optB88-vdW//rev-vdW-DF2 gives Ru(CO)4* → Ru(CO)3* + CO* on Ru(0001) precovered with 9.8 H atoms/nm² (slab area 1.02 × 10⁻¹⁴ cm² per cell) (remark: the same calculation in rev-vdW-DF2 missed its lab check on clean surfaces' barriers) a transition-state level on the energy profile, with the gas-phase reactant as zero of -3.27 eV.
rev-vdW-DF2 predicts that the reaction N2H4* → 2 NH2* on Rh(111) precovered with 2.5 Me-amd per nm² (1.57 nm² cell, Me-amd: N,N'-dimethylacetamidinate) (remark: this method missed its lab check on clean surfaces' barriers; any barrier to entering the layer is left out) has a transition-state level on the energy profile, with the gas-phase reactant as zero of -0.74 eV.
optB88-vdW//rev-vdW-DF2 predicts that the reaction HCOOH* → HCOO* + H* on Mo(110) precovered with 5.3 I per nm² (1.12 nm² cell) (remark: the same calculation in rev-vdW-DF2 missed its lab check on clean surfaces' barriers; the layer rearranges into a higher form than its reference, and a lower one may exist; any barrier to entering the layer is left out) has a transition-state level on the energy profile, with the gas-phase reactant as zero of -0.53 eV.
r²SCAN+rVV10//rev-vdW-DF2 gives the reaction SiHCl3* → SiCl3* + H* on Co/Si-terminated CoSi(100) precovered with 20.5 Co per nm² (1.17 nm² cell) (remark: the same calculation in rev-vdW-DF2 missed its lab check on clean surfaces' barriers; the energy of spin polarization is rev-vdW-DF2's; the path may rise further; only an estimate, as no saddle converged; the slab's lower magnetic state isn't used; further bonds break past the saddle) a transition-state level on the energy profile, with the gas-phase reactant as zero of -0.85 eV.
optB88-vdW//rev-vdW-DF2 gives the reaction CH3OH* → CH2OH* + H* on Ir(211) precovered with 1.6 hfac per nm² (1.82 nm² cell, hfac: hexafluoroacetylacetonate) (remark: the same calculation in rev-vdW-DF2 missed its lab check on clean surfaces' barriers; any barrier to entering the layer is left out) a transition-state level on the energy profile, with the gas-phase reactant as zero of -0.84 eV.
rev-vdW-DF2 gives the reaction Ti(CH3)2Cp2* → Ti(CH3)Cp2* + CH3* on Si-terminated C54-TiSi2(111) precovered with 17.6 Ti per nm² (slab area 1.82 × 10⁻¹⁴ cm² per cell) (remark: this method missed its lab check on clean surfaces' barriers; the program warned about an electronic state; a lower path, on which other bonds change too, may exist; only an estimate, as no saddle converged) a transition-state level on the energy profile, with the gas-phase reactant as zero of -2.38 eV.
r²SCAN+rVV10//rev-vdW-DF2 predicts that the reaction SiH3CH3* → SiH2CH3* + H* on Si-terminated MnP-type RhSi(011) (axes b < a < c) precovered with 4.4 PF3 per nm² (slab area 1.58 × 10⁻¹⁴ cm² per cell) (remark: the same calculation in rev-vdW-DF2 missed its lab check on clean surfaces' barriers; any barrier to entering the layer is left out; the top lies below the separated reactants or products) has a transition-state level on the energy profile, with the gas-phase reactant as zero of -0.38 eV.
RPBE//rev-vdW-DF2 gives the reaction Ni(iPr-dad)2* → Ni(iPr-dad)* + iPr-dad* on Ni/Si-terminated NiSi(111) precovered with 2.6 H per nm² (1.54 nm² cell, iPr-dad: 1,4-diisopropyl-1,4-diazabutadiene) (remark: the layer rearranges into a higher form than its reference, and a lower one may exist; any barrier to entering the layer is left out; DFT didn't follow the whole path; the saddle is mainly another motion than the bond's breaking) a transition-state level on the energy profile, with the gas-phase reactant as zero of 2.30 eV.